Computed values

According to DFT-r2SCAN, monoclinic Ag2SnTe4Tl2 (space group P2/c, monoclinic) has a magnetic moment of 0.00 Bohr magnetons per atom.
According to DFT-r2SCAN, orthorhombic NbPV (space group Pnma, orthorhombic) has a magnetic moment of 0.00 Bohr magnetons per atom.